Simulation summary

Within PBEsol on r²SCAN geometries, one impact of a neutral 25 eV Ar atom on amorphous SiO2 with 4.1 Si-CH3 per nm² (incident along the normal, aimed at a point 0.1 Å from the highest Si atom, on a line that passes 1.28 Å from H 1.7 Å above the top and 1.40 Å from C 0.8 Å above the top, slab at 0 K, at the moment of the greatest force on the projectile) (remark: not checked against measurements; one trajectory, not a mean; a learned potential made the glass) is found to have a potential energy (relative to the slab at rest and the projectile far away) of 12.55 eV.
One impact of a neutral 6.8 eV Xe atom on bare Pt(111) (incident at 30° from the normal, on a line that passes 1.24 Å from Pt at the top and 1.32 Å from Pt at the top, slab at 0 K, at the moment of the greatest force on the projectile) was studied in r2SCAN (remark: not checked against measurements; one trajectory, not a mean), where its potential energy (relative to the slab at rest and the projectile far away) equals 3.24 eV.
One impact of a neutral 25 eV H atom on Si(100)-(2×1), with one Br on each dimer atom (incident along the normal, aimed at a point 0.1 Å from the highest Si atom, on a line that passes 0.77 Å from Br 2.1 Å above the top and 0.10 Å from Si at the top, slab at 0 K, at the moment of the greatest force on the projectile) was studied in r2SCAN (remark: not checked against measurements; one trajectory, not a mean), where its potential energy (relative to the slab at rest and the projectile far away) equals 16.85 eV.
Within r2SCAN, one impact of a neutral 50 eV Ar atom on bare W(110) (incident along the normal, aimed at a point 0.1 Å from the highest W atom, on a line that passes 0.10 Å from W at the top and 1.48 Å from W 2.1 Å below the top, slab at 0 K, at the moment of the greatest force on the projectile) (remark: not checked against measurements; one trajectory, not a mean) is found to have a potential energy (relative to the slab at rest and the projectile far away) of 41.95 eV.
One impact of a neutral 25 eV O atom on bare Cu(111) (incident along the normal, aimed at a point 0.1 Å from the highest Cu atom, on a line that passes 0.10 Å from Cu at the top and 1.36 Å from Cu 2.1 Å below the top, slab at 0 K, at the moment of the greatest force on the projectile) was studied in RPBE on r²SCAN geometries (remark: not checked against measurements; one trajectory, not a mean), where its potential energy (relative to the slab at rest and the projectile far away) equals 20.43 eV.
Within r2SCAN, one impact of a neutral 25 eV Ar atom on chlorinated monoclinic HfO2(-111), with 2.3 terminal Cl and 6.9 bridging Cl per nm² (incident along the normal, aimed at a point 0.1 Å from the highest atom, which is Cl, on a line that passes 0.07 Å from Cl 2.1 Å above the top and 0.70 Å from Hf 0.2 Å below the top, slab at 0 K, at the moment of the greatest force on the projectile) (remark: not checked against measurements; one trajectory, not a mean) is found to have a potential energy (relative to the slab at rest and the projectile far away) of 12.81 eV.
One impact of a neutral 25 eV Ar atom on clean Si0.5Ge0.5(100)-p(2×2) surface with buckled dimers (incident along the normal, on a line that passes 0.80 Å from Ge at the top and 1.81 Å from Ge 1.5 Å below the top, slab at 0 K, at the moment of the greatest force on the projectile) was studied in r2SCAN (remark: not checked against measurements; one trajectory, not a mean), where its potential energy (relative to the slab at rest and the projectile far away) equals 11.71 eV.
One impact of a neutral 25 eV Ar atom on bare Mo(110) (incident along the normal, on a line that passes 0.87 Å from Mo at the top and 0.84 Å from Mo 2.1 Å below the top, slab at 0 K, at the moment of the greatest force on the projectile) was studied in r2SCAN (remark: not checked against measurements; one trajectory, not a mean), where its potential energy (relative to the slab at rest and the projectile far away) equals 14.70 eV.
One impact of a neutral 5 eV Ar atom on graphite(0001) (incident at 45° from the normal, on a line that passes 1.42 Å from C at the top and 0.43 Å from C at the top, slab at 0 K, at the moment of the greatest force on the projectile) was studied in PBEsol on r²SCAN geometries (remark: not checked against measurements; one trajectory, not a mean), where its potential energy (relative to the slab at rest and the projectile far away) equals 1.59 eV.
Within RPBE on r²SCAN geometries, one impact of a neutral 25 eV Ar atom on rearranged form of amorphous Si3N4 with F and NH (incident along the normal, on a line that passes 0.33 Å from H 1.0 Å below the top and 0.78 Å from N 1.8 Å below the top, slab at 0 K, at the moment of the greatest force on the projectile) (remark: not checked against measurements; one trajectory, not a mean; a learned potential made the glass) is found to have a potential energy (relative to the slab at rest and the projectile far away) of 8.52 eV.
One impact of a neutral 25 eV He atom on ML MoS2 (incident along the normal, on a line that passes 1.44 Å from S at the top and 1.89 Å from S at the top, slab at 0 K, at the moment of the greatest force on the projectile) was studied in PBEsol on r²SCAN geometries (remark: not checked against measurements; one trajectory, not a mean), where its potential energy (relative to the slab at rest and the projectile far away) equals 4.59 eV.
One impact of a neutral 15 eV Ar atom on bare (0001) face of Ru (arriving at 90° to the surface plane, directed at a point 0.1 Å from the highest ruthenium atom, line of approach 0.10 Å from top Ru and 1.48 Å from Ru 2.0 Å down from the top, target at 0 K, as the force on the impinging particle reaches its maximum) was studied in r2SCAN (remark: not checked against measurements; one trajectory, not a mean), where its potential energy (relative to the slab at rest and the projectile far away) equals 11.46 eV.